{"formula": "Ti2RuZn", "sg": "P4/mmm", "case": "Ni substituting for Zn, 1 in 8", "xc": "DFT-PBEsol", "ΔE_sub [eV]": -0.04}
{"formula": "V5Cr", "sg": "Cmmm", "case": "Mn substituting for V (site 2 of 3), 10% Mn", "xc": "M11-L", "density of states N(E) averaged over approximately EF ± 0.4 eV [states/eV per atom]": 1.164}
{"formula": "Te2As2S", "sg": "R-3m", "case": "sheet, 3 layers", "xc": "HSE06+D3", "remark": "doubtful", "hole effective mass (harmonic mean over directions) [m₀]": 0.321}
{"formula": "trinickel phosphide (001) surface", "sg": "#63", "case": "13.1 Å film", "xc": "DFT (r2SCAN)", "E_surf [J/m²]": 2.13}
{"formula": "AuAg", "sg": "P-3m1", "case": "neutral Au vacancy, 36-atom cell", "xc": "DFT (r2SCAN)", "remark": "doubtful", "density of states N(E) averaged over approximately EF ± 0.4 eV [states/eV per atom]": 0.310}
{"formula": "Sc₂SbSe (10-10) surface", "sg": "#166", "case": "10.2 Å film", "xc": "DFT (r2SCAN)", "remark": "doubtful: it includes the strain energy of another functional's geometry", "E_surf [J/m²]": 1.14}
{"formula": "TiPdSi (110) surface", "sg": "#62", "case": "6.4 Å film", "xc": "r2SCAN+D3(BJ)", "remark": "doubtful: it includes the strain energy of another functional's geometry", "E_surf [J/m²]": 2.61}
{"formula": "SrPd₅Bi₂", "sg": "#71", "xc": "DFT-PBEsol", "heat of formation [eV/atom]": -0.36}
{"formula": "SbAs3Se6", "sg": "Pmc21", "xc": "PET-OMat-S+D3(BJ) (machine-learned potential)", "B0 [GPa]": 27}
{"formula": "Ca4Zn3In", "sg": "I4/mmm", "xc": "PET-OMat-S (machine-learned potential)", "heat of formation [eV/atom]": -0.31}
{"formula": "Zr₄InC₂S (11-20) surface", "sg": "#187", "case": "8.4 Å film", "xc": "MS-PBEl", "density of states N(E) averaged over approximately EF ± 0.2 eV [states/eV per atom]": 0.591}
{"formula": "Ga₆PAs₂Sb₃", "sg": "#1", "case": "silicon substitutional on antimony (site 3 of 3), 1 in 6", "xc": "hybrid DFT (HSE06)", "theoretical maximum bandgap in the neighbourhood of the Fermi energy [eV]": 0.308, "theoretical highest occupied to lowest unoccupied eigenvalue gap [eV]": 0.000}
{"formula": "MgLaCoAl₂", "sg": "#123", "case": "platinum substitutional on cobalt, 1 in 8", "xc": "hybrid DFT (HSE06)", "density of states N(E) averaged over approximately EF ± 0.4 eV [states/eV per atom]": 0.301}
{"formula": "Ca₂AlBiO₆ (010) surface", "sg": "#14", "case": "8.4 Å film", "xc": "DFT (r2SCAN)", "E_surf [J/m²]": 1.39}
{"formula": "Ga3AlP3As", "sg": "Pmm2", "case": "(010) surface, 9.7 Å film", "xc": "WC", "remark": "doubtful: it includes the strain energy of another functional's geometry", "E_surf [J/m²]": 0.89}
{"formula": "Ba2RuAlO6", "sg": "R-3m", "case": "neutral O vacancy (site 2 of 2), 40-atom cell", "xc": "HSE12s", "remark": "not the ground state; doubtful", "theoretical maximum bandgap in the neighbourhood of the Fermi energy [eV]": 0.408}
{"formula": "hcp Au", "sg": "P63/mmc", "case": "(11-20) surface, 8.5 Å film", "lab value": "Au (Fm-3m): mean surface energy 1.35 J/m²", "xc": "BLYP", "remark": "doubtful: it includes the strain energy of another functional's geometry", "E_surf [J/m²]": 0.28}
{"formula": "TaNbCo2", "sg": "P21/m", "xc": "DFT-PBEsol", "density of states N(E) averaged over approximately EF ± 0.2 eV [states/eV per atom]": 0.615}
{"formula": "Ge₆As₄SbP", "sg": "#8", "xc": "HSE06+D3", "excess enthalpy over a mechanical mixture of C2/m Ge₃As₂P and C2/m Ge₃As₂Sb [meV/atom]": 5.199}
{"formula": "Mg₂Hg₂Zn₃S₇", "sg": "#8", "xc": "DFT (r2SCAN)", "heat of formation [eV/atom]": -0.94}
{"formula": "MoWSe6", "sg": "Amm2", "xc": "hybrid DFT (HSE06)", "remark": "doubtful: it includes the strain energy of another functional's geometry", "heat of formation [eV/atom]": 0.05}
{"formula": "LaRhSn2", "sg": "P21/m", "xc": "PBEsol+DMFT", "theoretical band gap [eV]": 0.00}
{"formula": "davemaoite (calcium metasilicate)", "sg": "#221", "case": "titanium substitutional on calcium, 1 in 8", "xc": "DFT-PBEsol", "total magnetic moment per cell [μB]": 2, "highest spin moment of any atom [μB]": 1.643}
{"formula": "VRhSb", "sg": "F-43m", "case": "neutral Sb-on-Rh antisite, 24-atom cell", "xc": "optPBE-vdW", "density of states N(E) averaged over approximately EF ± 0.4 eV [states/eV per atom]": 0.998, "degree of spin polarisation around EF [%]": 67.09, "total magnetic moment per cell [μB]": 12.82, "highest spin moment of any atom [μB]": 1.695}
{"formula": "Hf₅Fe₄Ga (101) surface", "sg": "#123", "case": "9.2 Å film", "xc": "DFT (r2SCAN)", "remark": "doubtful", "E_surf [J/m²]": 2.17}
{"formula": "Mo₃IrPt₂ (100) surface", "sg": "#10", "case": "9.7 Å film", "xc": "DFT (r2SCAN)", "theoretical band gap [eV]": 0.00}
{"formula": "ZnInN", "sg": "#129", "xc": "DFT (r2SCAN)", "density of states N(E) averaged over approximately EF ± 0.4 eV [states/eV per atom]": 0.316}
{"formula": "hafnium trisulfide", "sg": "#11", "case": "molybdenum substitutional on hafnium, 1 in 8", "xc": "vdW-DF-cx", "remark": "doubtful: it includes the strain energy of another functional's geometry", "ΔE_sub [eV]": 3.50}
{"formula": "TaTi₄C₅", "sg": "#87", "xc": "DFT-PBEsol", "elastic constant C33 [GPa]": 599.4, "elastic constant C44 [GPa]": 192.2, "VRH Poisson's ratio": 0.205, "vL (polycrystal) [km/s]": 8.897, "isotropic aggregate VS [km/s]": 5.417, "elastic-constant Debye temperature TD [K]": 823.5}
{"formula": "CaY2Te3", "sg": "P-3m1", "xc": "SevenNet-0 (machine-learned potential)", "V/N [A^3/atom]": 30.7}
{"formula": "PtSbSe", "sg": "#198", "xc": "DFT-PBEsol", "heat of formation [eV/atom]": -0.45}
{"formula": "SrInAlTe₄", "sg": "#125", "xc": "DFT (r2SCAN)", "electron band mass [m₀]": 0.24}